Compound  System  Theory  Remark  Result
the gas-phase reaction Si(OMe)3(Me-amd) → Si(OMe)3 + Me-amd  Me-amd: N,N'-dimethylacetamidinato  ωB97M(2)//PBE0-D3(BJ)  not checked against measurements  bond dissociation enthalpy at 298 K 437.3 kJ/mol
gas-phase reaction InMe2(OiPr) → InMe2 + OiPr  -  CCSD(T)//PBE0-D3(BJ)  not checked against measurements  bond dissociation enthalpy at 298 K 348.3 kJ/mol
the gas-phase reaction In(SiCl3)Cl2 → InCl2 + SiCl3  -  CCSD(T)//PBE0-D3(BJ)  not checked against measurements  bond dissociation enthalpy at 298 K 246.0 kJ/mol
the gas-phase reaction RhCp(CO)(py) → RhCp(CO) + pyridine  py: pyridine  CCSD(T)//PBE0-D3(BJ)  not checked against measurements; a ground state's spin is unsure  bond dissociation enthalpy at 298 K 158.8 kJ/mol
gas-phase reaction Ti(allyl)Cl3 → TiCl3 + allyl  -  ωB97M-V//PBE0-D3(BJ)  not checked against measurements; unsure, as CCSD(T) disagrees  bond dissociation enthalpy at 298 K 158.4 kJ/mol; ΔG_rxn at 298 K and 1 bar 107 kJ/mol; ΔG_rxn at 500 K and 1 bar 72 kJ/mol; ΔG_rxn at 700 K and 1 bar 38 kJ/mol
gas-phase reaction SnH3Cl → SnH2Cl + H  -  PBE0-D3(BJ)  -  bond dissociation enthalpy at 298 K 298.8 kJ/mol; entropy of reaction at 298 K and 1 bar 125 J/(mol K)
gas-phase reaction ReBr6 → ReBr5 + Br  -  ωB97M(2)//PBE0-D3(BJ)  spin-orbit coupling is treated only roughly  bond dissociation enthalpy at 298 K 61.5 kJ/mol
gas-phase reaction NI3 → NI2 + I  -  PBE0-D3(BJ)  not checked against measurements  bond dissociation enthalpy at 298 K 85.2 kJ/mol; entropy of reaction at 298 K and 1 bar 137 J/(mol K)
the gas-phase reaction MgCpPh → MgCp + Ph  -  CCSD(T)//PBE0-D3(BJ)  not checked against measurements  bond dissociation enthalpy at 298 K 311.1 kJ/mol
gas-phase reaction InCl2(OMe) → InCl2 + OMe  -  ωB97M-V//PBE0-D3(BJ)  not checked against measurements  bond dissociation enthalpy at 298 K 276.7 kJ/mol; ΔG_rxn at 298 K and 1 bar 230 kJ/mol; ΔG_rxn at 500 K and 1 bar 196 kJ/mol; ΔG_rxn at 700 K and 1 bar 162 kJ/mol
gas-phase reaction LaCp2Cl → LaCp2 + Cl  -  ωB97M(2)//PBE0-D3(BJ)  not checked against measurements  bond dissociation enthalpy at 298 K 521.0 kJ/mol
gas-phase reaction Mo(acac)3 → Mo(acac)2 + acac  acac: acetylacetonato  ωB97M-V//PBE0-D3(BJ)  not checked against measurements  bond dissociation enthalpy at 298 K 398.3 kJ/mol; ΔG_rxn at 298 K and 1 bar 332 kJ/mol; ΔG_rxn at 500 K and 1 bar 285 kJ/mol; ΔG_rxn at 700 K and 1 bar 239 kJ/mol